Computed values

With r2SCAN+rVV10 with HSE06 band edges, we obtain for CuZn(110) on ZnGa2O4(001) (spinel structure) an electron barrier height of 1.12 eV.
Calculations on IrSi on Si(001) with r2SCAN with HSE06 band edges (remark: this method failed its lab check) yield an electron barrier height of 0.65 eV and a hole barrier height of 0.47 eV. In the lab, IrSi on Si shows a Schottky barrier for electrons of 0.888 eV (single crystal, (111) face, n-type Si, polycrystalline randomly oriented IrSi, current-voltage) and a Schottky barrier for holes of 0.152 eV (p-type Si, infrared detector diode).
With r2SCAN with hybrid band edges, we obtain for a-Sm0.8Zr0.2O1.16N0.29 on a 4H-SiC substrate (remark: a learned potential made the glass; this method failed a lab check: barrier for electrons; 4f levels left out) a conduction band offset of the insulator with respect to the semiconductor of 0.028 eV.
Calculations on a-Nb0.7Si0.3O1.71N0.43 on a GaN substrate with r2SCAN with hybrid band edges (remark: a learned potential made the glass; this method failed a lab check: barrier for electrons) yield a conduction band offset of the insulator with respect to the semiconductor of 0.809 eV.
Calculations on a-Ba0.8Ti0.2O1.2 on a 4H-SiC substrate with r2SCAN with hybrid band edges (remark: a learned potential made the glass; this method failed a lab check: barrier for electrons) yield a conduction band offset of the insulator with respect to the semiconductor of 0.366 eV.
Calculations on the TaIr3/Si(110) interface with r2SCAN with HSE06 band edges (remark: this method failed its lab check) yield an electron barrier height of 0.66 eV and a hole barrier height of 0.45 eV.
With r2SCAN+rVV10 with HSE06 band edges, we obtain for the NaCl(001)–Al(111) interface an electron barrier height of 2.92 eV.
With r2SCAN+rVV10 with HSE06 band edges, we obtain for Fm-3m YP(100) on Cmcm Ta3N5(001) (remark: this method failed a lab check: a barrier's change between two metals on one substrate) an electron barrier height of 0.66 eV and a hole barrier height of 1.58 eV.
Calculations on the V3Sn/3C-SiC(001) interface with r2SCAN with HSE06 band edges (remark: this method failed its lab check) yield an electron barrier height of 0.27 eV and a hole barrier height of 1.95 eV.
Calculations on the ZrB12/ZnTe(001) interface with r2SCAN with HSE06 band edges (remark: this method failed its lab check) yield an electron barrier height of 0.87 eV and a hole barrier height of 1.09 eV.
Calculations on MgSiN2(100) covered by Ta(100) with r2SCAN+rVV10 with HSE06 band edges (remark: this method failed a lab check: a barrier's change between two metals on one substrate) yield an electron barrier height of 2.29 eV and a hole barrier height of 3.30 eV.
With r2SCAN+rVV10 with HSE06 band edges, we obtain for TeO3(0001) covered by TaSi2(0001) (remark: this method failed a lab check: a barrier's change between two metals on one substrate) an electron barrier height of -0.30 eV and a hole barrier height of 3.44 eV.
With r2SCAN with HSE06 band edges, we obtain for the Sc2Sb/GaN(000-1) interface (remark: this method failed its lab check) an electron barrier height of -0.07 eV and a hole barrier height of 3.23 eV.
With r2SCAN with HSE06 band edges, we obtain for the V2C/GaN(10-10) interface (remark: this method failed its lab check) an electron barrier height of 0.63 eV and a hole barrier height of 2.52 eV.
Calculations on the MgB2/Si(001) interface with r2SCAN with HSE06 band edges (remark: this method failed its lab check) yield an electron barrier height of 0.47 eV and a hole barrier height of 0.65 eV.
With r2SCAN with HSE06 band edges, we obtain for the Hf3Si2/AlGaSb2(001) interface (remark: this method failed a lab check: a barrier's change between two contacts on one III–V crystal; this method failed a lab check: a barrier's change between two nitrides or other such compounds on Si or Ge) an electron barrier height of 0.77 eV and a hole barrier height of 0.07 eV.
With r2SCAN with HSE06 band edges, we obtain for the Ca5Au3/CdS(10-10) interface (remark: this method failed its lab check) an electron barrier height of -0.29 eV and a hole barrier height of 2.46 eV.
Calculations on the PdSi/Si(001) interface, with segregated Au with r2SCAN with HSE06 band edges (remark: this method failed its lab check) yield an electron barrier height of 0.70 eV and a hole barrier height of 0.42 eV.
Calculations on Na on InAlP2(001) with r2SCAN with HSE06 band edges (remark: this method failed a lab check: a barrier's change between two contacts on one III–V crystal; this method failed a lab check: a barrier's change between two nitrides or other such compounds on Si or Ge) yield an electron barrier height of 0.94 eV and a hole barrier height of 1.29 eV.
With r2SCAN with HSE06 band edges, we obtain for K on BAs(001) (remark: this method failed a lab check: a barrier's change between two contacts on one III–V crystal; this method failed a lab check: a barrier's change between two nitrides or other such compounds on Si or Ge) an electron barrier height of 1.70 eV and a hole barrier height of 0.06 eV.
With r2SCAN with HSE06 band edges, we obtain for WIr on InGaP2(110) (remark: this method failed its lab check) an electron barrier height of 0.86 eV and a hole barrier height of 0.88 eV.
With r2SCAN with HSE06 band edges, we obtain for the TiIr/AlN(0001) interface (remark: this method failed its lab check) an electron barrier height of 2.81 eV and a hole barrier height of 2.80 eV.
Calculations on the β-gallia-type Al2O3(100)–Ag(111) interface with r2SCAN+rVV10 with HSE06 band edges yield an electron barrier height of 2.66 eV. In experiments on Ag on Al2O3, the Schottky barrier for electrons is 2.71 eV (film, 77 K, thermally grown AlOx, 2.5 nm, Fowler-Nordheim tunnelling onset).
Calculations on Ho2O3(100) covered by NbAs(001) with r2SCAN+rVV10 with HSE06 band edges (remark: this method failed a lab check: a barrier's change between two metals on one substrate; 4f levels left out) yield an electron barrier height of 1.93 eV and a hole barrier height of 3.61 eV.